{"formula": "substrate-free ZrO2 film with a thickness of 6 cation layers, cut parallel to the (100) plane of the polar Pca21 crystal", "case": "polar axis c, with 2 × (O replaced by NH) on each face per 26 Å² cell", "xc": "HSE06 on r²SCAN+rVV10 geometries", "remark": "not checked against measurements; the bare film is only metastable; sensitive to the arrangement of H", "IP − IP_bare (each from the bulk valence band edge and averaged over both faces) [eV]": -1.96}